clean aluminum (111) surface, ordered monolayer of the phosphonic acid C10H6F17O3P (R-PO(OH)2 → RPO3* + H2, R = 1H,1H,2H,2H-perfluorodecyl), 3.63 molecules/nm², 1 per cell | rev-vdW-DF2 (remark: this kind of calculation missed its lab check) | film thickness from the topmost atom of the uncoated substrate to the topmost atom of the monolayer, ignoring hydrogen: 15.1 angstrom
the reaction SiBr2* → SiBr* + Br* on Sc/Si-terminated ScSi(010) (axes c < a < b) | RPBE//rev-vdW-DF2 (remark: not checked against measurements; an adsorbate has partly split) | reaction energy with each species adsorbed separately: -1.34 eV
intergranular diffusion of Mo along the Σ9 (221)[11̄0] symmetric tilt boundary in fcc Rh | r²SCAN (remark: this method missed its lab check) | relative energy of substitutional Mo, referenced to the most stable Mo state there: 0.00 eV | energy of the Mo–vacancy pair on the Rh lattice sites above the Mo ground-state configuration there: 1.47 eV | interstitial or interstitialcy Mo defect energy, with the most stable Mo state there as zero: 2.06 eV
initially adsorbate-free monoclinic ZrO₂(1̄11) after uptake of 10.5 HBr per nm², removal of one surface atom as H2O(g), A = 1.33 nm² per surface cell | HSE06//r2SCAN+rVV10 (remark: not checked against measurements; a rebuilt layer, which a real surface needn't reach; an upper bound) | energy required for removal at the least strongly held site found, any ligands being taken from the surface: 0.31 eV
amorphous ZrSiO4, one Ne atom, at one cell's lowest site, centred 2.48 Å from the nearest atom of the undisturbed glass, closest contact Ne to O 2.60 Å | r2SCAN+rVV10 (remark: not checked against measurements; a learned potential made the glass) | incorporation energy E_inc (free-gas reference, negative means bound): -0.03 eV | zero-point energy correction to the solution energy: 0.02 eV
iridium [#225], surface step with line direction [11̄0] on the (110) plane, vicinal model: unreconstructed (5 5 1̄), single-height steps, terrace width = 9.6 Å | r2SCAN+rVV10 on rescaled PBEsol geometries (remark: this method missed its lab check; not converged with the slab's thickness or the k-mesh; the unreconstructed terrace may be unstable against steps) | energy to form one repeat length of step edge: -104 meV | E_step per unit length: -38.2 meV/Å
aqueous reaction H3PO4 + Y(OH)2(OYF2(H2O))(H2O) → YF2(OP(O)(OH)2)(H2O) + Y(OH)3(H2O), undissociated species, c = 1 mol/L, pure H2O as implicit solvent only | LC-ωPBE-D3(BJ)/SMD//B3LYP-D4 (remark: checked against only a few measurements) | ΔG_rxn at 25 °C: -24.7 kJ mol⁻¹
MgO [Fm-3m], interstitial C, charge +4, no free-carrier scattering, 1e20 defects/cm³, 300 K, relaxation-time approximation | r2SCAN + T-matrix and Boltzmann transport (remark: this method missed its lab check on dopants that give free carriers; the defect's scattering is probably a little low) | 50% accumulation frequency of the lattice thermal conductivity: 5.0 THz | phonon MFP Λ at κ_cum/κL = 50%: 29 nm
C on N's site with added H near the interface of SiO2 on the polar faces of GaN, at a depth of 3.9 Å in GaN, measured from interface 1 between its Ga face (0001) and SiO₂ | HSE (remark: one site in one model; this method missed its lab check) | defect transition level (+1/0) above EV of GaN: 0.00 eV
fluorinated anatase TiO₂ (101), terminal F density 5.2 nm⁻², bridging F density 5.2 nm⁻², O atom (bonded to H and C, and to Ti of the surface; donating an H bond to F) of intact adsorbed EtOH, θ = 0.86 nm⁻² | r2SCAN ΔSCF on r2SCAN+rVV10 geometries (remark: not checked against measurements) | O 1s chemical shift relative to O bonded to H and C in ethanol vapour: 0.84 eV | initial-state part of the O 1s shift (relative to O bonded to H and C in gaseous EtOH): 3.09 eV | final-state (screening) part of the O 1s shift (relative to O bonded to H and C in gaseous EtOH): -2.25 eV
the reaction 1/2 [RuCl2(CO)3]2(g) + 7 AlH3(N(CH3)3)(g) → RuAl6(s) + AlHCl2(g) + 7 N(CH3)3(g) + 3 CO(g) + 10 H2(g) | CCSD(T) with measured sublimation enthalpies and rev-vdW-DF2's formation energy of the solid | change in enthalpy on reaction, ΔH, at 298 K: -1.07 eV
O interstitial at the SiO₂/Si₀.₅Ge₀.₅(001) interface (Si₀.₅Ge₀.₅ strained to Si), 2.4 Å deep in the amorphous SiO₂ measured from interface #1, number of Si bonds 2 for charge 0 e and 2 for charge -2 e | HSE (remark: one site in one model; includes a wider rearrangement of the stack; the defect moves or rebonds away from this site; not converged with the cell's size; its depth differs with its charge; this method missed its lab check) | U_eff (q = -1): -1.28 eV
anatase TiO₂ co-doped with 1 Dy on Ti and 1 F on O sites per 16 formula units, Pm-symmetry configuration, lowest in energy of those found, stress σ = 0 | r2SCAN+rVV10 (remark: not checked against measurements) | min. lattice const.: 3.779 angstrom | second-longest unit-cell edge: 3.802 angstrom | largest lattice constant: 9.767 angstrom | V/Z: 35.08 Å3 | largest deviation of an atom from its ideal position: 0.62 angstrom
the reaction MoF5* → MoF4* + F* on Si-terminated tetragonal MoSi2(112) precovered with 3.2 N(CH3)2 per nm², 1.24 nm² cell | harmonic transition-state theory on rev-vdW-DF2 (remark: this method missed its lab check on clean surfaces' barriers; no saddle, as the path falls straight to the products; may be too fast, as any rise to the separated fragments isn't counted; further bonds break past the saddle) | log10 γ (reaction probability per gas-phase collision with the surface, no blocking by the layer, 300 °C): 0.0
V2AlC [P63/mmc], added Mg atom, having taken the site of one Al, which it pushed off | r²SCAN | μ(Mg): 0 μ_B | trace of the relaxation volume tensor: 19.5 Å3 | nearest Mg–V separation: 2.73 angstrom | nearest Mg–Al separation: 2.88 angstrom
bare Si0.5Ge0.5(100), with buckled dimers (p(2×2)), surface Si atom (bonded to 2 Si and Ge, and to Cl of the adsorbate; 0.7 Å below the adsorbate-free surface's top heavy atom) beside reacted AlMe2Cl (split into CH3AlCl (on Ge and Si) and CH3 (on Si)), coverage 0.82 per nm² | r2SCAN+rVV10 (remark: one random arrangement of the alloy; other products may be lower) | d_Si-Si: 2.36 angstrom | length of the Si–Ge bond: 2.49 angstrom | distance from surface Si to the bonded Cl atom of the adsorbate: 2.44 angstrom